Calculated properties

Ca2Pt3O8 (#166) | r²SCAN | net spin moment 0.00 μB per atom
CuScSe2 (#12) | r²SCAN | net spin moment 0.00 μB per atom
SrAs2O6 (#162) | r²SCAN | net spin moment 0.00 μB per atom
Ba6SbP3 (#11) | r²SCAN | net spin moment 0.00 μB per atom
Ti3ZnB4 (#47) | r²SCAN | net spin moment 0.00 μB per atom
chalcopyrite BeSiAs2 (#122) | r²SCAN | net spin moment 0.00 μB per atom
tantalum orthoborate (#141) | r²SCAN | net spin moment 0.00 μB per atom
La4Rh2Au (#122) | r²SCAN | net spin moment 0.00 μB per atom
θ-aluminium oxide | r²SCAN | net spin moment 0.00 μB per atom
CoNiSi4 (#166) | r²SCAN | net spin moment 0.00 μB per atom
α-Ta5Si3 (I4/mcm) | r²SCAN | net spin moment 0.00 μB per atom
Hf6N (#162) | r²SCAN | net spin moment 0.00 μB per atom
Ni4SnAs3 (#44) | r²SCAN | net spin moment 0.00 μB per atom
Nb3Te (#223) | r²SCAN | net spin moment 0.00 μB per atom
HfGeO4 (I41/a) | r²SCAN | net spin moment 0.00 μB per atom
iron mononitride (#216) | r²SCAN | net spin moment 0.00 μB per atom
Pt2B (#194) | r²SCAN | net spin moment 0.00 μB per atom
HfCuSi2 (P4/nmm) | r²SCAN | net spin moment 0.00 μB per atom
TaNiSi (#62) | r²SCAN | net spin moment 0.00 μB per atom
CdGa4As4S (R3m) | r²SCAN+rVV10 | net spin moment 0.00 μB per atom
Rh3Ir2 (#11) | r²SCAN | net spin moment 0.00 μB per atom
pyrochlore calcium pyroniobate | r²SCAN | net spin moment 0.00 μB per atom
MnCo3Ge2 (#164) | r²SCAN | net spin moment 1.03 μB per atom
Sr6CaH12 (#148) | r²SCAN | net spin moment 0.07 μB per atom